beta-Si₃N₄, Pd_Si, ground-state structure at each charge state q by HSE06 hybrid DFT (remark: the supercell may bias an open shell's anisotropy; not checked against measurements) → slope of the formation energy with tensile biaxial strain in the (001) plane (charge -2, Fermi level at the valence band top) -245 meV/%, slope of the formation energy with tensile strain under uniaxial stress along [100] (charge -2, Fermi level at the valence band top, minimum over orientations) -111 meV/%, slope of the formation energy with tensile strain under uniaxial stress along [100] (charge -2, Fermi level at the valence band top, maximum over orientations) -12 meV/%
monoclinic ZrO2 (space group P21/c), N on O's site next to a vacancy of O, in its lowest form at each charge by r2SCAN meta-GGA (remark: the supercell may bias an open shell's anisotropy; not checked against measurements) → slope of the formation energy with tensile biaxial strain in the (001) plane (charge 0) 3 meV/%, slope of the formation energy with tensile strain under uniaxial stress along [100] (charge 0) -15 meV/%
rock-salt MgO, Va_Mg-Va_Mg complex, ground-state structure at each charge state q by HSEsol (remark: the supercell may bias an open shell's anisotropy; not checked against measurements) → slope of the formation energy with tensile biaxial strain in the (001) plane (charge -2, Fermi level at the valence band top, minimum over orientations) -102 meV/%, slope of the formation energy with tensile biaxial strain in the (001) plane (charge -2, Fermi level at the valence band top, maximum over orientations) -92 meV/%, slope of the formation energy with tensile strain under uniaxial stress along [110] (charge -2, Fermi level at the valence band top, minimum over orientations) -89 meV/%, slope of the formation energy with tensile strain under uniaxial stress along [110] (charge -2, Fermi level at the valence band top, maximum over orientations) 4 meV/%
α-Al2O3 (space group R-3c), C on O's site, in its lowest form at each charge by r2SCAN meta-GGA (remark: the supercell may bias an open shell's anisotropy; not checked against measurements) → slope of the formation energy with tensile biaxial strain in the (001) plane (charge -1, Fermi level at the valence band top) -259 meV/%, slope of the formation energy with tensile strain under uniaxial stress along [100] (charge -1, Fermi level at the valence band top, minimum over orientations) -109 meV/%, slope of the formation energy with tensile strain under uniaxial stress along [100] (charge -1, Fermi level at the valence band top, maximum over orientations) -82 meV/%
α-quartz SiO₂, N_O-Cuᵢ complex, ground-state structure at each charge state q by DD-r2SCAN (remark: the supercell may bias an open shell's anisotropy; not checked against measurements) → slope of the formation energy with tensile biaxial strain in the (001) plane (charge +1, Fermi level at the valence band top) -78 meV/%, slope of the formation energy with tensile strain under uniaxial stress along [100] (charge +1, Fermi level at the valence band top, minimum over orientations) -44 meV/%, slope of the formation energy with tensile strain under uniaxial stress along [100] (charge +1, Fermi level at the valence band top, maximum over orientations) -20 meV/%
monoclinic InGaZnO₄ (space group P2/m, No. 10), Va_In, ordered cation distribution, stable (not metastable) configuration for each charge state by HSE06 hybrid DFT (remark: the supercell may bias an open shell's anisotropy; not checked against measurements) → slope of the formation energy with tensile biaxial strain in the (001) plane (charge -2, Fermi level at the valence band top) -47 meV/%, slope of the formation energy with tensile strain under uniaxial stress along [100] (charge -2, Fermi level at the valence band top) 6 meV/%
beta-Ga₂O₃, Co_Ga, ground-state structure at each charge state q by HSE06 hybrid DFT (remark: the supercell may bias an open shell's anisotropy; not checked against measurements) → slope of the formation energy with tensile biaxial strain in the (001) plane (charge +1, Fermi level at the valence band top) 87 meV/%, slope of the formation energy with tensile strain under uniaxial stress along [100] (charge +1, Fermi level at the valence band top) 33 meV/%
rutile GeO₂, Ni_Ge, ground-state structure at each charge state q by HSE06 hybrid DFT (remark: the supercell may bias an open shell's anisotropy; not checked against measurements) → slope of the formation energy with tensile biaxial strain in the (001) plane (charge -2, Fermi level at the valence band top) -125 meV/%, slope of the formation energy with tensile strain under uniaxial stress along [100] (charge -2, Fermi level at the valence band top) -34 meV/%
cubic Y₂O₃, Va_O-Va_Y complex, ground-state structure at each charge state q by HSE06 hybrid DFT (remark: the supercell may bias an open shell's anisotropy; not checked against measurements) → slope of the formation energy with tensile biaxial strain in the (001) plane (charge -2, Fermi level at the valence band top, minimum over orientations) -112 meV/%, slope of the formation energy with tensile biaxial strain in the (001) plane (charge -2, Fermi level at the valence band top, maximum over orientations) -79 meV/%, slope of the formation energy with tensile strain under uniaxial stress along [110] (charge -2, Fermi level at the valence band top, minimum over orientations) -82 meV/%, slope of the formation energy with tensile strain under uniaxial stress along [110] (charge -2, Fermi level at the valence band top, maximum over orientations) 7 meV/%
monoclinic HfO₂, Va_O-Va_O complex, ground-state structure at each charge state q by r2SCAN meta-GGA (remark: the supercell may bias an open shell's anisotropy; not checked against measurements) → slope of the formation energy with tensile biaxial strain in the (001) plane (charge -1, Fermi level at the valence band top) -21 meV/%, slope of the formation energy with tensile strain under uniaxial stress along [100] (charge -1, Fermi level at the valence band top) -56 meV/%
ZrSiO4 (space group I41/amd), F on O's site next to interstitial H, in its lowest form at each charge by r2SCAN meta-GGA (remark: the supercell may bias an open shell's anisotropy; not checked against measurements) → slope of the formation energy with tensile biaxial strain in the (001) plane (charge -1, Fermi level at the valence band top) -69 meV/%, slope of the formation energy with tensile strain under uniaxial stress along [100] (charge -1, Fermi level at the valence band top, minimum over orientations) -46 meV/%, slope of the formation energy with tensile strain under uniaxial stress along [100] (charge -1, Fermi level at the valence band top, maximum over orientations) -20 meV/%
hexagonal La2O3 (space group P-3m1), Al on La's site next to a vacancy of La, in its lowest form at each charge by HSE06 hybrid DFT (remark: not checked against measurements) → slope of the formation energy with tensile biaxial strain in the (001) plane (charge -3, Fermi level at the valence band top) 121 meV/%, slope of the formation energy with tensile strain under uniaxial stress along [100] (charge -3, Fermi level at the valence band top, minimum over orientations) -1 meV/%, slope of the formation energy with tensile strain under uniaxial stress along [100] (charge -3, Fermi level at the valence band top, maximum over orientations) 31 meV/%
HfZrO4 (space group Pc), F on O's site, an ordered alloy, in its lowest form at each charge by r2SCAN meta-GGA (remark: the supercell may bias an open shell's anisotropy; not checked against measurements) → slope of the formation energy with tensile biaxial strain in the (001) plane (charge 0) -17 meV/%, slope of the formation energy with tensile strain under uniaxial stress along [100] (charge 0) 4 meV/%
bixbyite In₂O₃, N_O, ground-state structure at each charge state q by r2SCAN meta-GGA (remark: the supercell may bias an open shell's anisotropy; not checked against measurements) → slope of the formation energy with tensile biaxial strain in the (001) plane (charge +2, Fermi level at the valence band top, minimum over orientations) -117 meV/%, slope of the formation energy with tensile biaxial strain in the (001) plane (charge +2, Fermi level at the valence band top, maximum over orientations) -10 meV/%, slope of the formation energy with tensile strain under uniaxial stress along [110] (charge +2, Fermi level at the valence band top, minimum over orientations) -48 meV/%, slope of the formation energy with tensile strain under uniaxial stress along [110] (charge +2, Fermi level at the valence band top, maximum over orientations) 34 meV/%
sinoite (Si₂N₂O), Ni_Si, ground-state structure at each charge state q by r2SCAN meta-GGA (remark: the supercell may bias an open shell's anisotropy; not checked against measurements) → slope of the formation energy with tensile biaxial strain in the (001) plane (charge -1, Fermi level at the valence band top) -149 meV/%, slope of the formation energy with tensile strain under uniaxial stress along [100] (charge -1, Fermi level at the valence band top) -85 meV/%